- near-interface oxygen vacancy in the a-Al2O3/ZnO(11-20) stack, 1.7 Å into the amorphous Al2O3 from interface 1, at a site bonded to 3 Al: HISS (remark: one site in one model; shallow levels aren't counted; a nearby site is lower; a lower state of another sort isn't counted; a lower structure may be missing) stable charge state for EF from EV to EC in ZnO 2 e
- wurtzite AlN (P63mc), Ga on Al's site next to interstitial N, charge +2, spin 1/2, about C1 symmetry, nucleus: Ga with 3 N at 1.86 to 1.87 Å, part of the defect, 2.44 Å from the atom with the most spin: DFT-HSE06 (remark: the isotropic part lacks core polarization) principal value of A(⁶⁹Ga) closest to zero 0.83 MHz, intermediate-magnitude principal value of the ⁶⁹Ga hyperfine tensor 1.04 MHz, ⁶⁹Ga principal hyperfine coupling constant (largest in magnitude) 1.67 MHz